Relaxed structures from a DFT study of interstitial N near the interface of amorphous Al2O3 on amorphous InGaZn4O7

They can include metastable forms and reference structures, such as a clean host or a free molecule. Learned potentials proposed many of the starting structures, and made any amorphous part.

A periodic cell (Al52Ga11In11NO155Zn44, charge +1), relaxed in HSE06:
274
Lattice="11 0 0 0 11 0 0 0 25.5228" pbc="T T T"
Al 3.647 1.383 0.041
Zn 3.609 4.436 0.037
Zn 0.578 1.383 0.19
O 5.561 3.943 0.164
O 8.578 7.789 0.165
Al 10.712 4.625 0.324
Zn 5.107 8.669 0.337
Zn 2.257 7.009 0.359
Zn 10.535 7.941 0.415
Ga 6.662 0.522 0.491
In 7.588 5.843 0.645
O 7.003 9.749 0.565
O 3.221 8.875 0.763
Zn 8.643 2.312 1.416
O 3.014 5.641 1.424
O 6.028 7.22 1.393
O 3.984 1.881 1.701
O 10.451 1.566 1.827
O 6.894 1.371 2.105
O 7.787 3.996 2.055
O 10.882 4.503 2.108
O 0.884 7.619 2.071
In 7.75 8.464 2.101
In 5.744 3.207 2.262
Zn 4.492 6.536 2.365
Zn 1.381 5.72 2.565
O 8.69 6.608 2.555
Zn 2.376 8.908 2.615
Zn 10.723 10.907 2.811
Ga 3.066 0.963 3.041
O 9.532 9.366 2.958
O 1.689 10.693 3.034
Zn 0.348 2.819 3.145
O 4.897 4.886 3.307
Zn 10.483 7.679 3.495
In 8.94 4.835 3.637
O 3.799 7.9 3.62
O 6.952 9.543 3.659
O 4.423 0.001 3.813
Zn 6.334 0.614 3.83
O 2.189 2.453 3.789
O 5.537 2.522 4.365
O 1.948 5.446 4.447
Zn 5.266 8.936 4.455
In 3.451 3.87 4.601
Ga 8.648 9.968 4.615
O 10.206 3.396 4.677
O 10.268 0.136 4.798
O 0.939 8.352 4.812
Zn 5.75 5.726 4.856
O 9.959 6.298 5.044
Zn 2.62 7.281 5.074
Zn 1.022 10.304 5.215
O 7.573 5.008 5.284
O 7.653 0.371 5.371
O 6.344 7.363 5.61
Zn 4.29 0.521 5.677
In 0.371 4.827 5.753
O 8.924 8.599 5.831
Zn 9.406 1.538 5.909
Ga 8.118 6.835 5.949
O 4.633 4.619 6.086
O 2.437 0.273 6.162
In 6.437 3.212 6.172
O 4.957 9.703 6.224
In 10.775 7.915 6.546
O 1.77 3.616 6.723
O 3.246 7.635 6.866
Zn 6.591 10.707 6.885
O 5.401 1.407 7.037
Zn 1.523 1.689 6.987
O 8.18 2.443 7.131
Zn 5.354 8.07 7.278
Zn 2.894 9.57 7.307
O 0.814 9.471 7.351
O 0.492 6.155 7.474
O 10.698 1.485 7.563
O 8.649 6.807 7.785
Zn 4.632 5.058 7.986
O 6.194 3.954 8.211
Zn 2.291 6.757 8.261
O 6.722 9.487 8.383
Zn 9.678 2.83 8.543
Zn 0.041 10.797 8.478
Zn 4.205 1.134 8.555
Ga 1.916 3.825 8.581
O 5.57 6.672 8.605
Zn 6.941 2.244 8.73
Zn 7.258 5.543 8.808
O 2.546 2.104 8.88
O 3.83 10.236 8.906
Zn 10.181 5.7 9.024
O 3.083 5.098 9.165
In 8.249 8.377 9.225
O 8.727 4.387 9.358
O 0.351 3.997 9.493
O 9.51 10.023 9.547
O 5.677 1.279 9.904
O 2.126 7.693 9.882
Zn 5.622 10.084 10.004
O 8.533 1.927 10.083
O 1.161 10.913 10.107
O 7.505 6.98 10.54
O 10.262 7.026 10.47
Zn 5.532 7.074 10.514
In 2.811 9.489 10.616
Ga 8.518 0.207 10.66
In 2.12 1.615 10.927
Ga 8.313 3.591 11.057
Zn 10.85 9.92 11.121
Ga 0.951 7.159 11.157
O 4.704 8.701 11.21
O 7.211 10.099 11.181
Zn 3.43 5.005 11.282
Ga 5.373 2.337 11.371
O 3.668 3.064 11.484
O 6.555 3.74 11.522
Zn 0.314 4.286 11.507
O 3.3 0.139 11.788
O 9.484 4.72 11.922
Zn 8.825 6.692 11.973
O 9.628 0.018 12.146
O 0.603 2.441 12.091
O 1.649 5.677 12.078
O 4.9 5.995 12.086
O 0.951 8.742 12.08
O 5.563 1.289 12.952
Ga 10.176 1.562 12.968
O 8.544 2.433 13.022
Zn 4.745 7.793 13.011
Zn 7.637 9.558 12.952
Zn 6.187 5.047 13.214
Al 3.995 0.433 13.339
O 8.947 8.206 13.45
Zn 10.872 8.555 13.734
O 7.864 5.865 13.769
O 2.999 7.569 13.832
Zn 9.136 4.428 13.854
Zn 4.257 3.127 14.041
Al 2.029 6.078 14
O 3.068 1.625 14.134
Ga 7.128 1.78 14.061
O 6.346 8.426 14.083
Zn 1.443 2.667 14.174
O 2.802 4.458 14.227
O 0.386 6.79 14.339
O 4.184 9.993 14.374
O 0.045 1.194 14.468
O 6.266 3.379 14.455
O 10.814 3.931 14.469
O 7.17 10.855 14.573
Al 7.753 7.356 14.771
O 1.192 9.65 14.815
Al 2.796 8.927 14.926
Al 5.767 9.813 15.233
Al 0.268 10.93 15.6
N 5.656 5.647 15.657
O 8.056 1.819 15.858
O 4.314 5.978 15.869
O 9.613 10.214 15.951
Al 8.097 0.1 16.12
O 4.426 3.218 16.11
Al 3.026 4.453 16.13
O 1.984 6.017 16.064
O 6.494 6.696 16.067
Al 0.39 6.762 16.095
Al 0.023 3.967 16.168
Al 6.157 3.95 16.228
O 8.907 7.485 16.221
O 1.646 3.238 16.276
O 5.34 0.256 16.546
O 3.146 8.484 16.59
O 6.525 9.106 16.688
O 7.857 4.282 16.754
O 10.425 5.502 16.797
O 0.799 0.514 17.093
Al 4.708 1.792 17.128
O 0.354 8.25 17.084
Al 9.681 8.834 17.059
O 10.221 2.934 17.276
Al 8.453 2.676 17.365
Al 3.466 6.576 17.411
Al 8.775 5.646 17.487
Al 1.514 1.993 17.554
Al 6.386 7.591 17.761
O 7.737 0.079 17.852
O 3.196 1.52 17.94
O 6.07 2.773 17.896
O 3.2 4.792 17.916
Al 1.924 8.747 17.859
Al 6.091 10.375 18
O 4.999 6.677 18.399
O 7.719 6.652 18.505
O 2.391 7.263 18.633
O 9.5 9.484 18.696
O 2.265 10.092 18.892
O 8.909 2.006 18.998
O 1.189 3.003 18.973
O 5.88 8.939 19.032
O 9.232 4.684 19.06
Al 8.994 0.227 19.25
Al 10.323 3.217 19.152
Al 3.35 0.419 19.3
O 5.15 0.372 19.279
Al 2.566 4.248 19.459
Al 5.754 3.206 19.608
O 6.463 4.784 19.997
Al 5.201 6.022 20.028
O 3.978 3.155 20.06
O 1.169 5.338 20.061
Al 8.173 5.683 20.1
Al 10.019 8.588 20.096
O 0.741 8.47 20.177
O 10.703 0.32 20.276
Al 2.034 7.011 20.341
O 9.272 7.099 20.426
Al 1.207 10.2 20.461
O 3.6 5.632 20.617
Al 5.032 8.709 20.567
O 7.814 10.911 20.566
O 2.46 0.492 20.816
Al 6.169 0.459 20.882
O 10.578 3.097 20.966
O 3.317 8.391 20.985
O 5.987 2.197 21.051
O 5.872 7.237 21.154
Al 0.637 4.422 21.442
O 5.306 10.087 21.599
Al 10.793 1.487 21.689
O 9.549 9.258 21.669
Al 4.329 2.705 21.801
O 2.241 3.816 22.046
O 8.418 5.581 21.984
O 1.861 6.671 22.136
Al 9.042 7.327 22.174
Al 8.446 10.563 22.232
O 0.966 10.149 22.377
O 9.283 1.193 22.548
Al 3.321 5.381 22.5
Al 2.389 0.393 22.599
O 4.027 1.217 22.723
Al 3.001 8.114 22.748
O 4.759 4.138 22.797
O 6.853 0.416 22.934
O 1.113 1.684 22.944
O 10.824 4.869 22.964
O 7.659 7.965 23
O 4.243 6.877 23.141
Al 6.001 7.263 23.058
O 10.459 7.536 23.248
Al 8.988 4.635 23.322
O 7.586 3.435 23.392
Al 10.628 9.356 23.367
Al 5.089 10.631 23.353
Al 7.929 1.722 23.548
O 3.285 9.909 23.472
Al 0.843 6.402 23.648
Al 1.698 3.319 23.778
O 8.964 10.001 23.898
Al 6.073 4.266 23.992
O 5.778 8.93 24.047
O 2.323 5.14 24.088
O 6.563 5.927 24.19
O 1.964 7.917 24.207
Al 7.718 8.918 24.543
O 3.067 2.776 24.758
Al 2.137 9.614 24.996
O 5.074 0.46 25.057
O 0.438 3.21 25.099
O 9.102 4.782 25.107
O 0.314 9.574 25.074
O 8.023 1.509 25.265
O 0.368 6.193 25.407
O 2.198 0.364 25.485

A periodic cell (Al52Ga11In11NO155Zn44, net moment 1 μB), relaxed in HSE06:
274
Lattice="11 0 0 0 11 0 0 0 25.5228" pbc="T T T"
Al 3.626 1.348 0.023
Zn 3.579 4.398 0.035
Zn 0.555 1.342 0.158
O 5.524 3.892 0.162
O 8.561 7.757 0.164
Al 10.693 4.589 0.325
Zn 2.243 6.977 0.353
Zn 10.516 7.907 0.415
Zn 5.091 8.638 0.362
Ga 6.65 0.5 0.502
O 7.009 9.733 0.562
In 7.573 5.826 0.658
O 3.204 8.847 0.763
Zn 8.614 2.307 1.405
O 2.991 5.615 1.414
O 6.005 7.204 1.416
O 3.956 1.855 1.685
O 10.427 1.556 1.797
O 7.755 3.986 2.047
O 6.869 1.368 2.102
O 10.861 4.475 2.106
O 0.861 7.599 2.08
In 7.739 8.45 2.097
In 5.707 3.191 2.253
Zn 4.454 6.523 2.37
Zn 1.354 5.696 2.549
O 8.649 6.585 2.543
Zn 2.349 8.9 2.584
Zn 10.691 10.893 2.754
O 9.525 9.353 2.921
Ga 3.043 0.955 3.031
O 1.661 10.68 3.017
Zn 0.315 2.786 3.138
O 4.836 4.857 3.283
Zn 10.459 7.678 3.505
In 8.907 4.816 3.629
O 3.772 7.918 3.597
O 6.948 9.614 3.594
O 4.385 0.012 3.835
O 2.158 2.437 3.771
Zn 6.293 0.662 3.858
O 5.537 2.544 4.352
O 1.933 5.454 4.426
Zn 5.274 8.965 4.37
In 3.408 3.845 4.625
Ga 8.619 10.013 4.567
O 10.248 0.159 4.748
O 10.17 3.38 4.66
Zn 5.74 5.676 4.797
O 0.876 8.363 4.842
O 9.927 6.295 4.997
Zn 2.563 7.309 5.032
Zn 0.99 10.306 5.116
O 7.557 4.998 5.283
O 7.658 0.425 5.353
O 6.321 7.354 5.447
Zn 4.225 0.427 5.733
In 0.346 4.82 5.698
O 8.877 8.62 5.742
Zn 9.377 1.535 5.922
Ga 8.081 6.853 5.877
O 4.614 4.628 6.069
O 2.364 0.169 6.173
In 6.406 3.209 6.195
O 5.127 9.732 6.156
O 1.747 3.53 6.596
In 10.687 7.919 6.565
O 3.182 7.733 6.806
Zn 6.621 10.812 6.921
O 5.324 1.45 7.008
Zn 1.464 1.605 6.983
Zn 5.216 8.069 7.066
O 8.147 2.45 7.154
O 0.507 6.132 7.387
O 0.669 9.424 7.507
Zn 2.67 9.572 7.47
O 10.653 1.451 7.576
O 8.724 6.916 7.692
Zn 4.653 5.114 7.962
O 6.208 4.034 8.215
Zn 2.249 6.782 8.188
Ga 1.882 3.777 8.442
O 5.612 6.78 8.393
Zn 9.665 2.855 8.537
O 6.8 9.777 8.521
Zn 4.193 1.171 8.568
Zn 10.99 10.82 8.636
O 2.49 2.083 8.849
Zn 6.967 2.362 8.82
Zn 7.256 5.622 8.88
Zn 10.194 5.719 8.94
O 3.781 10.292 8.892
O 3.016 5.084 8.985
In 8.313 8.522 9.074
O 0.338 3.985 9.386
O 8.74 4.465 9.359
O 9.489 10.101 9.715
O 2.332 7.721 9.817
O 5.637 1.414 9.936
O 8.557 2.027 10.079
Zn 5.729 10.336 10.144
Zn 5.49 7.496 10.17
O 1.137 10.927 10.23
O 10.427 7.089 10.284
O 7.498 7.137 10.369
In 2.826 9.594 10.667
Ga 8.576 0.362 10.833
In 2.093 1.64 10.954
Zn 3.21 4.926 11.024
Ga 1.082 7.233 11.046
Ga 8.413 3.638 11.125
O 4.806 5.949 11.181
O 4.77 8.908 11.217
Ga 5.37 2.473 11.415
O 3.635 3.097 11.43
O 6.618 3.831 11.439
Zn 0.339 4.374 11.362
Zn 10.764 9.9 11.38
O 7.165 10.471 11.466
Zn 8.925 6.967 11.729
O 3.412 0.274 11.845
O 9.555 4.908 11.867
O 1.673 5.728 12.02
O 1.213 8.779 12.024
O 0.702 2.641 12.136
O 9.822 0.386 12.167
N 5.224 6.22 12.435
O 9.443 8.647 12.666
O 8.478 2.571 12.945
Zn 6.669 5.111 13.001
Zn 4.831 8.032 13.025
O 5.582 1.62 13.145
Ga 10.205 1.923 13.12
Zn 7.826 9.648 13.076
Al 4.075 0.536 13.422
O 8.116 6.255 13.684
Zn 0.084 8.581 13.695
Zn 9.776 5.312 13.811
O 3.037 7.574 13.89
Zn 1.565 2.742 14.147
Al 2.087 6.091 14.084
Ga 7.146 2.231 14.172
Zn 4.357 3.218 14.181
O 6.493 8.456 14.156
O 3.161 1.665 14.306
O 2.783 4.44 14.256
O 0.304 6.689 14.268
O 4.285 9.993 14.349
O 0.202 1.266 14.45
O 10.639 3.775 14.427
O 6.277 3.916 14.483
O 7.249 10.819 14.632
O 1.284 9.657 14.848
Al 7.641 7.349 15.009
Al 2.895 8.938 14.971
Al 5.862 9.842 15.285
Al 0.407 0.019 15.58
O 7.889 1.915 15.868
O 9.106 7.827 15.901
O 4.389 5.669 16.044
O 1.891 6.032 16.032
O 9.754 10.425 15.991
Al 8.19 0.212 16.063
Al 10.819 3.804 16.148
Al 5.952 4.777 16.111
Al 0.251 6.735 16.09
O 4.583 3.232 16.227
Al 3.009 4.424 16.19
O 6.819 6.41 16.224
O 1.539 3.269 16.304
O 5.368 0.185 16.593
O 10.175 5.448 16.639
O 3.232 8.441 16.612
O 6.429 8.943 16.72
Al 9.787 8.976 17.009
O 0.936 0.555 17.087
O 7.44 4.206 17.056
O 0.392 8.217 17.092
Al 4.869 1.788 17.179
O 9.901 2.93 17.296
Al 3.533 6.487 17.421
Al 1.65 2.009 17.568
Al 8.009 2.584 17.576
Al 8.629 5.386 17.594
O 7.774 0.004 17.786
Al 6.45 7.469 17.791
Al 1.977 8.67 17.851
O 3.311 1.532 17.988
O 3.097 4.737 17.972
Al 6.119 10.255 18.012
O 6.207 2.359 18.246
O 5.053 6.568 18.443
O 7.814 6.618 18.577
O 2.456 7.21 18.643
O 9.532 9.445 18.701
O 2.246 10.044 18.872
O 1.132 2.944 18.971
O 8.833 1.913 19.114
Al 10.239 3.093 19.136
O 5.994 8.824 19.089
O 9.209 4.598 19.151
O 5.121 0.148 19.349
Al 8.975 0.151 19.27
Al 3.358 0.343 19.289
Al 2.536 4.192 19.521
Al 5.77 3.114 19.755
O 3.974 3.114 20.133
O 6.474 4.71 20.079
O 1.155 5.306 20.081
Al 5.207 5.944 20.084
Al 10.035 8.516 20.093
Al 8.192 5.648 20.174
O 0.758 8.417 20.18
O 10.701 0.262 20.289
Al 2.049 6.967 20.344
Al 1.205 10.152 20.447
O 9.345 7.017 20.488
Al 5.061 8.649 20.58
O 7.784 10.815 20.579
O 3.591 5.584 20.65
O 2.47 0.425 20.818
Al 6.135 0.353 20.888
O 10.551 3.039 20.971
O 3.336 8.338 20.99
O 5.934 2.078 21.176
O 5.871 7.164 21.2
Al 0.585 4.379 21.433
Al 10.766 1.437 21.688
O 9.548 9.203 21.669
O 5.315 9.993 21.668
Al 4.284 2.633 21.866
O 2.198 3.773 22.047
O 8.38 5.567 22.04
O 1.852 6.643 22.145
Al 9.04 7.308 22.207
Al 8.429 10.495 22.245
O 0.966 10.086 22.385
O 9.254 1.137 22.542
Al 3.297 5.34 22.514
Al 2.366 0.328 22.604
O 3.978 1.153 22.791
O 4.725 4.086 22.83
Al 2.996 8.069 22.752
O 1.086 1.627 22.948
O 6.853 0.327 22.996
O 10.794 4.833 22.965
O 7.642 7.951 23.008
Al 5.988 7.222 23.085
O 4.226 6.828 23.172
Al 8.967 4.593 23.343
O 10.447 7.502 23.286
O 7.568 3.39 23.399
Al 10.629 9.316 23.378
Al 5.08 10.564 23.389
Al 7.907 1.67 23.547
O 3.276 9.846 23.486
Al 0.83 6.362 23.652
Al 1.659 3.278 23.771
O 8.977 9.954 23.909
Al 6.056 4.225 24.004
O 2.289 5.098 24.089
O 5.763 8.869 24.087
O 6.549 5.886 24.215
O 1.944 7.876 24.213
Al 7.706 8.897 24.552
O 3.023 2.744 24.762
Al 2.125 9.575 24.992
O 5.055 0.408 25.083
O 0.399 3.173 25.085
O 9.08 4.745 25.122
O 0.306 9.542 25.09
O 8.012 1.481 25.268
O 0.351 6.155 25.416
O 2.179 0.326 25.474

A periodic cell (Al52Ga11In11NO155Zn44, net moment 1 μB), relaxed in HSE06:
274
Lattice="11 0 0 0 11 0 0 0 25.5228" pbc="T T T"
Al 3.633 1.35 0.011
Zn 3.583 4.396 0.046
Zn 0.562 1.35 0.14
O 5.528 3.897 0.165
O 8.567 7.758 0.166
Al 10.696 4.596 0.329
Zn 2.261 6.96 0.327
Zn 10.521 7.912 0.446
Zn 5.089 8.641 0.352
Ga 6.653 0.498 0.505
O 7.015 9.733 0.558
In 7.571 5.828 0.663
O 3.2 8.842 0.758
Zn 8.615 2.309 1.4
O 2.985 5.616 1.422
O 5.986 7.213 1.406
O 3.958 1.859 1.674
O 10.431 1.563 1.777
O 6.865 1.366 2.105
O 7.759 3.973 2.051
O 10.856 4.479 2.111
O 0.838 7.606 2.114
In 7.725 8.446 2.096
In 5.714 3.195 2.254
Zn 4.446 6.533 2.372
O 8.586 6.568 2.539
Zn 1.341 5.71 2.554
Zn 2.343 8.893 2.568
Zn 10.666 10.893 2.709
O 9.517 9.353 2.891
Ga 3.036 0.964 3.012
O 1.65 10.682 2.998
Zn 0.305 2.784 3.137
O 4.845 4.869 3.279
In 8.902 4.813 3.633
Zn 10.455 7.708 3.564
O 3.757 7.925 3.604
O 6.929 9.627 3.58
O 4.363 0.025 3.841
O 2.154 2.438 3.761
Zn 6.272 0.679 3.864
O 5.523 2.559 4.356
O 1.941 5.454 4.427
Zn 5.258 8.983 4.359
Ga 8.606 10.03 4.539
In 3.417 3.843 4.608
O 10.234 0.173 4.715
O 10.16 3.361 4.666
Zn 5.754 5.686 4.787
O 0.862 8.386 4.902
O 9.932 6.272 4.969
Zn 2.545 7.317 5.043
Zn 0.996 10.335 5.024
O 7.649 0.434 5.349
O 7.557 4.998 5.3
O 6.328 7.356 5.471
O 8.894 8.605 5.65
Zn 4.179 0.429 5.739
In 0.347 4.814 5.689
Zn 9.359 1.551 5.909
Ga 8.095 6.848 5.884
O 4.622 4.631 6.059
O 5.1 9.74 6.146
O 2.316 0.14 6.182
In 6.385 3.228 6.226
O 1.736 3.507 6.591
In 10.652 7.943 6.626
O 3.173 7.717 6.82
Zn 6.593 10.835 6.906
O 5.286 1.46 6.998
Zn 1.437 1.587 7.008
Zn 5.215 8.07 7.045
O 8.117 2.455 7.167
O 0.493 6.104 7.381
Zn 2.655 9.562 7.468
O 10.617 1.409 7.572
O 8.829 7.008 7.661
O 0.7 9.303 7.698
Zn 4.612 5.136 7.925
Zn 2.165 6.789 8.179
O 6.134 4.032 8.295
Ga 1.855 3.781 8.432
O 5.527 6.815 8.437
Zn 9.659 2.842 8.55
O 6.737 9.792 8.502
Zn 4.194 1.175 8.585
Zn 10.939 10.786 8.645
Zn 6.971 2.372 8.846
O 2.484 2.089 8.853
Zn 10.093 5.727 8.91
O 3.741 10.298 8.905
O 2.986 5.087 8.991
In 8.157 8.475 9.095
Zn 7.033 5.535 9.267
O 0.305 3.946 9.368
O 8.694 4.439 9.382
O 9.435 10.03 9.706
O 5.646 1.385 9.947
O 2.556 7.672 9.851
Zn 4.67 7.516 9.974
O 8.562 1.99 10.091
Zn 5.71 10.291 10.159
O 10.605 6.967 10.303
O 1.075 10.963 10.255
O 7.599 7.04 10.41
In 2.759 9.698 10.698
Ga 8.556 0.313 10.818
In 2.067 1.679 10.949
Zn 3.26 4.875 11.033
O 4.878 5.913 11.097
Ga 1.23 7.189 11.058
Ga 8.447 3.597 11.152
O 4.683 8.94 11.229
Zn 0.342 4.411 11.326
Ga 5.392 2.445 11.425
O 3.662 3.074 11.448
O 6.641 3.814 11.431
Zn 10.707 9.817 11.35
O 7.155 10.415 11.468
Zn 9.036 6.924 11.7
O 3.382 0.332 11.873
O 9.569 4.887 11.893
O 1.756 5.691 12.044
O 1.239 8.768 11.981
O 0.682 2.665 12.125
O 9.796 0.33 12.163
N 5.279 6.226 12.344
O 9.484 8.611 12.65
O 8.509 2.56 12.952
Zn 6.708 5.14 12.985
Zn 4.871 8.017 12.985
Ga 10.222 1.866 13.081
Zn 7.851 9.605 13.072
O 5.6 1.615 13.162
Al 4.073 0.551 13.446
O 8.147 6.238 13.723
Zn 0.124 8.568 13.684
Zn 9.796 5.295 13.835
O 3.077 7.564 13.883
Al 2.127 6.082 14.099
Ga 7.165 2.25 14.176
Zn 1.565 2.758 14.158
Zn 4.379 3.219 14.187
O 6.499 8.431 14.152
O 3.171 1.679 14.341
O 2.816 4.435 14.277
O 0.345 6.689 14.273
O 4.303 10.001 14.347
O 0.225 1.253 14.421
O 10.697 3.793 14.459
O 6.295 3.933 14.466
O 7.282 10.783 14.631
O 1.315 9.654 14.824
Al 7.656 7.341 15.024
Al 2.928 8.932 14.961
Al 5.88 9.832 15.278
Al 0.437 0.015 15.562
O 7.899 1.906 15.865
O 9.114 7.84 15.909
O 1.924 6.032 16.047
O 9.785 10.432 15.99
Al 8.212 0.203 16.055
Al 5.975 4.775 16.112
O 4.414 5.669 16.053
Al 0.285 6.737 16.096
O 4.623 3.235 16.235
Al 10.854 3.822 16.175
Al 3.042 4.415 16.203
O 6.843 6.405 16.245
O 1.569 3.272 16.324
O 5.393 0.186 16.588
O 3.252 8.446 16.608
O 10.201 5.463 16.662
O 6.429 8.934 16.719
O 7.466 4.2 17.049
Al 9.811 8.984 17.008
O 0.975 0.549 17.066
O 0.417 8.228 17.083
Al 4.895 1.784 17.182
O 9.923 2.93 17.299
Al 3.546 6.486 17.424
Al 1.674 2.003 17.572
Al 8.032 2.581 17.574
Al 8.641 5.391 17.597
Al 6.463 7.468 17.801
Al 2 8.679 17.845
O 7.796 10.992 17.78
O 3.336 1.533 17.993
O 3.124 4.734 17.984
Al 6.136 10.251 18.006
O 6.231 2.355 18.252
O 5.062 6.577 18.454
O 7.824 6.615 18.591
O 2.466 7.215 18.64
O 9.555 9.443 18.703
O 2.261 10.048 18.875
O 1.149 2.934 18.977
O 8.852 1.905 19.111
Al 10.254 3.089 19.139
O 6.018 8.827 19.094
O 9.217 4.592 19.154
O 5.139 0.147 19.346
Al 8.991 0.145 19.269
Al 3.376 0.344 19.294
Al 2.551 4.188 19.529
Al 5.784 3.111 19.757
O 3.988 3.109 20.142
O 6.483 4.708 20.082
O 1.165 5.306 20.076
Al 5.217 5.942 20.088
Al 10.05 8.511 20.096
Al 8.204 5.644 20.177
O 0.773 8.418 20.187
O 10.717 0.264 20.293
Al 2.059 6.967 20.341
O 9.367 7.009 20.492
Al 1.218 10.153 20.451
Al 5.075 8.647 20.578
O 7.799 10.815 20.578
O 3.6 5.581 20.654
O 2.486 0.422 20.824
Al 6.151 0.35 20.885
O 10.561 3.042 20.974
O 3.349 8.335 20.987
O 5.95 2.074 21.179
O 5.88 7.162 21.203
Al 0.589 4.388 21.432
Al 10.775 1.44 21.691
O 9.557 9.201 21.668
O 5.323 9.994 21.664
Al 4.306 2.629 21.871
O 2.199 3.784 22.05
O 8.382 5.569 22.043
O 1.858 6.642 22.143
Al 9.047 7.309 22.207
Al 8.441 10.495 22.245
O 0.973 10.089 22.393
O 9.263 1.14 22.544
Al 3.303 5.341 22.515
Al 2.375 0.33 22.61
Al 3.004 8.07 22.748
O 3.989 1.155 22.799
O 4.733 4.086 22.833
O 6.863 0.324 22.994
O 1.094 1.63 22.951
O 10.798 4.84 22.965
O 7.649 7.954 23.009
Al 5.996 7.223 23.086
O 4.232 6.829 23.174
Al 8.97 4.598 23.348
O 10.452 7.503 23.287
O 7.573 3.391 23.403
Al 10.636 9.315 23.386
Al 5.09 10.561 23.387
Al 7.912 1.67 23.546
O 3.285 9.845 23.485
Al 0.831 6.367 23.65
Al 1.665 3.287 23.77
O 8.987 9.955 23.909
Al 6.062 4.228 24.007
O 2.296 5.107 24.095
O 5.769 8.87 24.082
O 6.556 5.888 24.217
O 1.946 7.881 24.205
Al 7.718 8.897 24.554
O 3.029 2.75 24.759
Al 2.127 9.575 24.987
O 5.061 0.405 25.082
O 0.406 3.184 25.083
O 9.084 4.749 25.126
O 0.311 9.54 25.099
O 8.012 1.48 25.267
O 0.359 6.163 25.423
O 2.186 0.329 25.463
